Simulation summary

Formula, System, Functional, Remark, Result
reaction Ir(EtCp)(cod)* → Ir(cyclo[C(CHCH3)CHCHCHCH])(cod)* + H* on Ir(111) precovered with 0.6 (EtCp) per nm², "1.61 nm² cell, cod: 1,5-cyclooctadiene", rev-vdW-DF2, this method missed its lab check on clean surfaces' barriers, reaction barrier measured from the adsorbed reactant 0.75 eV
reaction MoCp2Cl2* → MoCpCl2* + (Cp)* on Mo(110), -, rev-vdW-DF2, "this method missed its lab check; the path may rise further; it probably has a faster way to split; only an estimate, as no saddle converged; further bonds break past the saddle", reaction barrier measured from the adsorbed reactant 0.10 eV; apparent activation energy relative to the gas-phase reactant -3.18 eV
reaction Al(Me-amd)* → Al* + Me-amd* on Ru(0001), "Me-amd: N,N'-dimethylacetamidinate", rev-vdW-DF2, this method missed its lab check, reaction barrier measured from the adsorbed reactant 0.65 eV
bond scission in adsorbed CCCC to give 2 C2* on Rh(111), -, rev-vdW-DF2, this method missed its lab check, reaction barrier measured from the adsorbed reactant 1.56 eV